Simulation summary

compound  space group  system  functional  remark  result
gas-phase dissociative ionization e⁻ + Ag(PMe3) → Ag + PMe3⁺ + 2 e⁻  -  -  CCSD(T)//ωB97X-D3(BJ)  not checked against measurements  thermochemical threshold at 0 K 8.37 eV
low-density amorphous InGaZnO4 (4.75 g/cm³)  -  O atom (bonded to 2 In and 1 Ga; 3.88 Å from the defect) at an O vacancy holding one H (charge +1; as H on metal; the missing O was bonded to 2 In and 1 Ga; nearest metals Ga at 1.9 Å, In at 2.4 Å, In at 2.9 Å, Zn at 3.3 Å and Zn at 4.0 Å)  r2SCAN  such values missed their lab check; a learned potential made the glass  C_Q(¹⁷O) 3.16 MHz; η (EFG) 0.86
gaseous NbF3Cl2  -  name: dichlorotrifluoroniobium  ωB97M-V//ωB97X-D3(BJ)  -  contribution of chlorine 3p atomic orbitals to the molecular orbital that loses an electron on vertical ionization 86 %; contribution of fluorine 2p atomic orbitals to the molecular orbital that loses an electron on vertical ionization 12 %; RMS radius of the vertically ionized orbital 1.5 Å
NiSi  Pnma  Fe on Si's site  r2SCAN  not checked against measurements  solution energy of Fe relative to bulk Fe and bulk Si 1.54 eV